Computed values

MgHg4S5 (I-4m2) by PET-OMat-S (machine-learned potential) => atomic volume 26.1 Å^3/atom
HfZrO4 (R-3m), at 4.5 GPa by r2SCAN meta-GGA => hole effective mass (harmonic mean over directions) 0.707 m_0